Calculated properties

When Ir migration by the interstitial mechanism in NbSi2 (P6222) is calculated with r2SCAN meta-GGA, the Bader charge on Ir in the most stable configuration is -3.12 e, the m_Ir, lowest-energy state is 0 μB, the relaxation volume Ω_rel of the lowest-energy state is 22.6 Å3, the shortest Ir-Si distance in the lowest-energy state is 2.23 angstrom and the shortest Ir-Nb distance in the lowest-energy state is 2.75 angstrom.

We ran r2SCAN meta-GGA on an Ir atom dissolved interstitially in amorphous La2Hf2O7 (net charge 0, mean of the cells) (remark: a learned potential made the glass) and found that its Bader charge of Ir at the highest-energy point of the migration path is -0.03 e, its M_tot (migration transition state) is 1 μB, its nearest-neighbour distance of Ir at the migration saddle point is 1.98 angstrom and its network deformation energy of the glass in the activated state of the diffusion hop is 2.59 eV.